Computed values

Pb2HfTiO6 (I4/m) was studied in DFT-HSE06, where its theoretical band gap equals 3.44 eV.

An As_{N} center in NbW2CN2 (P-6m2, hexagonal) (sublattice concentration 1/8) was studied in DFT-PBEsol, where its ΔE_sub equals 4.68 eV.

Within DFT (LDA), a Pb_{In} center in MnIn2TiO6 (P-6m2, hexagonal) (sublattice concentration 1/6) is found to have a ΔE_sub of 0.55 eV.

Within DFT-PBEsol, the (1 0 0) surface of TiPdSi2 (Pmn2_1, orthorhombic) (thickness t = 3.9 Å) is found to have a nearest-neighbor distance averaged over all atoms of 2.455 angstrom, a film thickness measured between the outermost atomic centers of 2.267 angstrom and a shortest interatomic distance of 2.421 angstrom.